Simulation summary

Q: What does r2SCAN shifted to the HSE06 gap give for CaNpZrO6 in P-31c?
A: The photon energy hν at the 1 per micron onset of direct absorption is 3.96 eV, the calculated excess of the optical onset over the energy gap is 0.10 eV, the photon energy hν at the 10 per micron onset of direct absorption is 4.99 eV, the coefficient of direct absorption for 589 nm light is 0.00 per μm and the theoretical maximum power conversion efficiency of a 0.5 μm thick solar cell from direct absorption is 0.0 %.

Task: estimate the r2SCAN shifted to the HSE06 gap result for AuKO8S2 in C2/c, monoclinic.
Answer: photon energy hν at the 1 per micron onset of direct absorption 3.28 eV, calculated excess of the optical onset over the energy gap 0.12 eV, photon energy hν at the 10 per micron onset of direct absorption 3.90 eV, coefficient of direct absorption for 589 nm light 0.00 per μm and theoretical maximum power conversion efficiency of a 0.5 μm thick solar cell from direct absorption 1.7 %